Calculated properties

formula	symmetry	case	theory	remark	result
ordered Mg$_{0.5}$Cd$_{0.25}$Hg$_{0.25}$S$_{0.75}$Se$_{0.25}$	No. 6	-	SCAN0	-	calculated band gap 2.93 eV
GaCl2Br	C2/m	at 3 GPa	rVV10	-	volume 25.7 Å³ per atom
beta-MoB	-	ε$_{biax}$ = +1% in the (010) plane, all other strains zero	PET-OMat-S (machine-learned potential)	without LO-TO splitting	highest zone-center phonon 612 cm⁻¹
Y2ScInN4	P4/mmm	-1% biaxial strain in the (001) plane	r²SCAN	-	lattice constant a 4.720 Å; lattice constant c 4.774 Å; density 6.144 g/cm³; mean distance to the nearest neighbour 2.360 Å; shortest distance from Y to its first shell of neighbours 2.360 Å; longest distance from Y to its first shell of neighbours 2.387 Å